Simulation summary

CsHf5N6 (R-3m)
functional: DFT (r2SCAN)
modulus of rigidity: 113 GPa
Young's modulus E: 283 GPa

As2Nb9S10 (P-62m)
functional: B3LYP
calculated electronic band gap: 0.00 eV

Ge2MoN4 (P-6m2)
functional: hybrid DFT (HSE06)
calculated electronic band gap: 1.20 eV

Pd5ScSn (P4/mmm), (112)-oriented surface
functional: DFT (r2SCAN)
γ_surf: 1.45 J/m2

Ge3TeZr5 (C2/c)
functional: DFT (r2SCAN)
magnetic moment: 0.00 Bohr magnetons per atom

Sn2Nb2O7 (Cc)
functional: r2SCAN+rVV10
average volume per atom: 13.9 Å³ per atom

Na26Li2Mg24RhBi25 (P2)
functional: r2SCAN+rVV10
calculated electronic band gap: 0.00 eV

GeNiPb (Cmcm)
functional: DFT (r2SCAN)
magnetic moment: 0.00 Bohr magnetons per atom

scheelite AsHoO4
functional: r2SCAN+rVV10, averaged at 300 K
mean hole effective mass m_h*: 3.33 m0

AgFSeSr (P4/nmm)
functional: DD-RSH-CAM with spin-orbit coupling
calculated electronic band gap: 2.72 eV

GdBi23Cu8O48 (C2)
functional: r2SCAN+U
crystallographic density D_x: 8.66 g/cm^3
formation energy with respect to competing phases: 76 meV/atom

Al2HfO5 (Cmcm)
functional: hybrid DFT (HSE06)
magnetic moment: 0.00 Bohr magnetons per atom

MoNi2P4W (Pmmn)
functional: DFT (r2SCAN)
crystallographic density D_x: 8.07 g/cm^3
formation energy with respect to competing phases: -2 meV/atom
E_coh per atom: 5.12 eV per atom
DOS at the Fermi level: 0.25 per eV per atom

Ga7La8O24Y (R-3), (01-12)-oriented surface
functional: DFT (r2SCAN)
γ_surf: 1.14 J/m2

Mg2O6PbZr (R3), neutral vacant O site
functional: DFT (r2SCAN)
total magnetic moment difference (cell with one vacancy minus perfect cell): 0.00 μB

IrO6Rb3Y (R-3c)
functional: DFT (r2SCAN)
bulk modulus B: 52 GPa

AlLiPd2 (Fm-3m), (110)-oriented surface
functional: DFT (r2SCAN)
γ_surf: 1.29 J/m2

BiTaO4 (C2/c)
functional: hybrid DFT (HSE06)
magnetic moment: 0.00 Bohr magnetons per atom

C4NaY7 (P-6m2)
functional: DFT (r2SCAN)
formation energy from the elements: -0.34 eV per atom

Bi2GeO8Te (C2)
functional: DFT (r2SCAN)
magnetic moment: 0.00 Bohr magnetons per atom

Ag4Hg3Se9Sn2 (P1), Pd replacing Ag
functional: the study of a defect (r2SCAN+rVV10, along one configuration coordinate)
acceptor emission bandwidth at RT: 0.16 eV

CaCd3ClHHg3O7 (Cm)
functional: hybrid DFT (HSE06)
calculated electronic band gap: 1.76 eV

Ba2PdGe2Si (Pmm2)
functional: r2SCAN+rVV10
magnetic moment: 0.00 Bohr magnetons per atom

Y3Ge5Br (Cmcm)
functional: r2SCAN+rVV10
crystallographic density D_x: 6.00 g/cm^3
formation energy with respect to competing phases: 76 meV/atom
E_coh per atom: 4.75 eV per atom
DOS at the Fermi level: 0.32 per eV per atom